Crystal	Space group	Case	Method	Remark	Energy relative to the Pnma structure [meV/atom]
hexagonal tungsten phosphide (WP)	No. 194	hexagonal wurtzite as starting point	DFT-LDA	doubtful: it includes the strain energy of another functional's geometry	726.5
orthorhombic lanthanum yttrium oxide (LaYO3)	No. 74	-	r2SCAN+rVV10	-	38.77
anatase-type tin dioxide	-	-	SCAN+rVV10	-	-62.60
tetragonal calcium hydride (CaH2)	No. 136	-	r2SCAN meta-GGA	-	123.3
tetragonal AgTlTe (silver thallium telluride)	No. 129	-	DFT (PBEsol)	-	13.07
orthorhombic hafnium monosilicide (HfSi)	No. 63	-	r2SCAN+rVV10	doubtful: it includes the strain energy of another functional's geometry	3.53
TiPtSi	P63mc	-	vdW-DF-cx	doubtful: it includes the strain energy of another functional's geometry	93.31